First-principles data

Compound	Space group	System	Theory	Remark	Result	measured
ScInSi2O7	No. 5	-	SevenNet-l3i5 (machine-learned potential)	-	formation energy -2.70 eV per atom	-
TiBiFe2O6	No. 146	-	PBEsol	doubtful: the average over energy may be far from the value at the Fermi level itself, and can even change the other way	average DOS within approximately ±0.2 eV of the Fermi level 0.778 states/eV per atom; spin polarisation near the Fermi level 17.95 %	-
ReWSe2Te2	No. 187	-	PBE	doubtful: it includes the strain energy of another functional's geometry	formation energy -0.07 eV per atom	-
HfAgGa2	P4/mmm	+3% biaxial strain in the (001) plane, other dimensions held	r2SCAN	doubtful	energy relative to the unstrained structure 23.58 meV per atom	-
La2YLuO6	P3m1	-	SCAN	-	m_e* 1.04 m_e	-
SrMnSO2	No. 123	-	LDA	-	average DOS within approximately ±0.4 eV of the Fermi level 0.349 states/eV per atom; maximum spin magnetic moment on a single atom 2.337 Bohr magnetons	-
Ti3Ge	No. 223	-	PET-OMat-S (machine-learned potential)	-	bulk modulus 115 GPa	-
SbVSe4	-	nanosheet, uniaxially strained in-plane by +1.6%, normal to a shortest lattice vector, remaining dimensions unchanged	PBE	-	average DOS within approximately ±0.2 eV of the Fermi level 0.564 states/eV per atom; maximum spin magnetic moment on a single atom 0.852 Bohr magnetons	-
VNbO4	No. 4	uniaxially strained by +3% along [100]	SevenNet-0 (machine-learned potential)	-	V/N 11.8 A^3/atom	-
Cd3HgTe4	No. 8	under biaxial strain of -1.5% in the (010) plane, other dimensions fixed	HSE06@PBE	-	calculated direct band gap 1.099 eV	Cd0.75Hg0.25Te (alloy, F-43m): optical gap = 1.03 eV (film, electrodeposited, annealed at 300 C, optical absorption)
MnFePtCo9	P3m1	-	PET-OMat-S (machine-learned potential)	-	formation energy 0.02 eV per atom	-
BaSrTi2O6	Amm2	-	PBEsol	doubtful	harmonic mean of the directional hole effective masses 1.148 m_e	-